Computed values

Within r2SCAN on HSE06 geometries, a C antisite on the Si site adjacent to a H interstitial defect in 4H-SiC in #186 (4H, charge state 0, S = 1/2, hexagonal Si site, approximately Cs symmetry) is found to have a total spin population on the C atoms of 0.71 electrons, a total spin population on the H atoms of 0.05 electrons and a total spin population on the Si atoms of 0.24 electrons.